Computed values

InB4Sb5 [Imm2, No. 44]; PET-OMAD-S (machine-learned potential); E_form 0.39 eV per atom
Mg2Zn2S3Se [Pm]; PET-OMat-S (machine-learned potential); E_form -1.08 eV per atom
Ti3W2Zn [Cmmm, No. 65]; hybrid DFT (HSE06); computed band gap 0.00 eV
Mg2ScWS6 [R3, No. 146]; DFT (PBEsol); elastic-constant Debye temperature TD 387.0 K